First-principles data

| Formula | Space group | System | Functional | Remark | Result |
|---|---|---|---|---|---|
| Mg2Zn2S3Te | P3m1 | at 4 GPa | PBEsol | without LO-TO splitting | highest phonon wavenumber at q = 0 (without LO–TO splitting) 419 cm⁻¹ |
| CoAl₄ intermetallic | I4/mmm | strained +1.12% in shear between [110] and [001] | PBEsol | - | bulk resistivity at room temperature 8.4 μΩ cm |
| TaCr2 | Fd-3m | +2.25% biaxial strain in the (111) plane | optB88-vdW | - | N(E) within ~0.2 eV of EF 1.060 states/eV per atom; total energy per atom referenced to zero strain 12.84 meV per atom; average in-plane normal stress (+ tensile, − compressive) 6.617 GPa |
| Sn₂PbZnP₃Sb | P1 | - | PBEsol | - | V/N 26.7 Å^3/atom |
| tetragonal barium dioxide | I4/mmm | uniaxially strained by -1% along [100] | WC | - | computed VBM–CBM gap 2.10 eV |
| AuCl | I41/amd | - | PBEsol | - | ΘD (elastic) 73.46 K |
| Sc₂InAlN₄ (scandium indium aluminum nitride) | C2/m | - | BEEF-vdW | - | lowest ω_opt(Γ) (< 0 if imaginary) 143.0 cm⁻¹ |
| BeZnSi₂Bi₄ | I4̄ | - | PBEsol | without LO-TO splitting | highest phonon wavenumber at q = 0 (without LO–TO splitting) 433 cm⁻¹ |
| Ba₃Lu₂O₇ (barium lutetium oxide) | I4/mmm | - | MACE-MPA-0 (machine-learned potential) | - | second-order elastic constant C44 31.44 GPa; isotropic Poisson ratio (VRH) 0.294; longitudinal wave speed cL in a polycrystal 4.484 km/s; vt (polycrystal) 2.420 km/s; ΘD (elastic) 310.7 K |
| Al₂GaN₂Sb | P2₁ | - | PBEsol | - | me* 0.25 m_0 |
| SnCdGeO₅ | C2/c | - | HISS | - | computed VBM–CBM gap 4.71 eV |
| CdSiF₆ | R3̄ | - | SevenNet-0 (machine-learned potential) | - | enthalpy of formation -2.78 eV/atom |